{"compound": "gaseous Fe(NO)⁺", "system": "triplet, cation of: nitrosyliron", "method": "ωB97X-D3(BJ)", "harmonic vibrational frequency of mode 1 of 4 (ascending order) [1/cm]": 258, "harmonic vibrational frequency of mode 2 of 4 (ascending order) [1/cm]": 259, "harmonic vibrational frequency of mode 3 of 4 (ascending order) [1/cm]": 505, "harmonic vibrational frequency of mode 4 of 4 (ascending order) [1/cm]": 1923}
{"compound": "quartz (SiO2)", "space_group": "P3221, #154", "system": "(H_{i}–Hf_{Si}) defect complex, charge +1, C1 symmetry, local vibrational mode: the only one found about its light atoms, mainly a stretch of O-H", "method": "PBEsol at r2SCAN's lattice", "remark": "further local modes may be missing; rough, as the stretch pulls hard on its neighbours", "harmonic frequency ω [1/cm]": 2781}
{"compound": "otherwise H-passivated (110) surface of Si", "system": "band of the Si-H stretch of SiH bonded to Si (one mode per cell) at the reacting site after the step SiH3* → SiH* + H2(g) (at two bonded surface atoms (Si-SiH3 and Si-H)), slab model with a cell area of 1.3 nm²", "method": "DFT-PBEsol", "remark": "the product may have lower forms", "harmonic frequency ω [1/cm]": 1936}
{"compound": "4H-SiC", "system": "(H_{i}–P_{Si}) defect complex, 4H polytype, charge 0, Cs symmetry, local vibrational mode: the 2nd highest of 5", "method": "DFT-r2SCAN", "harmonic frequency ω [1/cm]": 1496, "harmonic wavenumber with deuterium substituted for the hydrogen atom of the defect [1/cm]": 1096}
{"compound": "β-Ga2O3", "space_group": "C2/m, #12", "system": "(N_{O}–C_{O}) defect complex, charge +3, at a 3-fold site of O, C1 symmetry, local vibrational mode: the 2nd highest of 2, mainly a stretch of O-C", "method": "RPBE at r2SCAN's lattice", "remark": "its lab check passed, but had no case like this; the structure may be metastable in r2SCAN", "harmonic frequency ω [1/cm]": 1041}
{"compound": "beta-Si3N4", "system": "(Mg_{Si}–Hf_{Si}) defect complex, charge 0, C1 symmetry, local vibrational mode: the highest of 4, mostly of atoms other than the defect's Mg", "method": "DFT-r2SCAN", "harmonic frequency ω [1/cm]": 1206, "harmonic wavenumber after ¹⁴N → ¹⁵N isotope substitution at an N site 1.90 Å from the defect Mg atom [1/cm]": 1181}
{"compound": "hydroxylated m-HfO2(-111) with 2.3 terminal and 2.3 bridging OH groups per nm²", "system": "band of the C-F stretch of CF bonded to C and two F (mixed with the skeletal bend at C bonded to C and three F; one mode per cell) at the reacting site after the step OH* + CF3COOH → O2CCF3* + H2O, slab model with a cell area of 1.3 nm²", "method": "DFT-PBEsol", "remark": "such values missed their lab check in r2SCAN+rVV10; the product may have lower forms", "harmonic frequency ω [1/cm]": 1174}
{"compound": "OH/H-terminated Ge(100)-(2×1) (one of each per dimer, all OH on the same side of the dimer row)", "system": "band of the bend of GeH bonded to three Ge (2 modes per cell) at the reacting site before the step O-H* + Hf(NMe2)4 → O-Hf(NMe2)3* + HNMe2, slab model with a cell area of 1.3 nm²", "method": "rev-vdW-DF2", "harmonic freq. (intensity-weighted avg.) [1/cm]": 509}